We ran harmonic transition-state theory on RPBE//rev-vdW-DF2 on the surface reaction Al(CH3)3(ads) → Al(CH3)2(ads) + CH3(ads) on (CH3)3CN-covered Mo(110) (2.9 (CH3)3CN per nm²) (periodic surface cell of 1.75 square nanometres) (remark: any barrier to entering the layer is left out; may be too fast, as any rise to the separated fragments isn't counted) and found that its log₁₀ of the reaction probability per gas-surface collision at 300 °C, without blocking by the layer is -22.7.

We ran harmonic transition-state theory on optB88-vdW//rev-vdW-DF2 on the step CH3CH(CH3)OH* → CH3C(CH3)OH* + H* on COD-precovered Ru(0001) (1.3 COD/nm²) (1.59 nm² cell, cod: 1,5-cyclooctadiene) (remark: the same calculation in rev-vdW-DF2 missed its lab check on clean surfaces' barriers; any barrier to entering the layer is left out; may be too fast, as any rise to the separated fragments isn't counted) and found that its log₁₀ of the reaction probability per gas-surface collision at 300 °C, without blocking by the layer is -4.4.

We ran harmonic transition-state theory on optB88-vdW//rev-vdW-DF2 on the reaction Rh(acac)(cod)* → Rh(CH3C(O)CHC(CH2)O)(cod)* + H* on Rh(111) precovered with 11.4 Al per nm² (1.57 nm² cell, acac: acetylacetonate, cod: 1,5-cyclooctadiene) (remark: the same calculation in rev-vdW-DF2 missed its lab check on clean surfaces' barriers; the layer has a lower arrangement that the search missed; the surface itself rearranges; the search may have missed a lower arrangement of the layer; may be too fast, as any rise to the separated fragments isn't counted) and found that its common logarithm of the reaction probability per molecule striking the surface from the gas at 300 °C is 0.0.

We ran harmonic transition-state theory on optB88-vdW//rev-vdW-DF2 on the reaction Ir(CH2CHCH2)3* → Ir(CH2CHCH2)2* + CH2CHCH2* on Ir(211) precovered with 7.7 CO per nm² (1.82 nm² cell) (remark: the same calculation in rev-vdW-DF2 missed its lab check on clean surfaces' barriers; any barrier to entering the layer is left out; may be too fast, as any rise to the separated fragments isn't counted) and found that its log₁₀ of the reaction probability per gas-surface collision at 300 °C, without blocking by the layer is 0.0.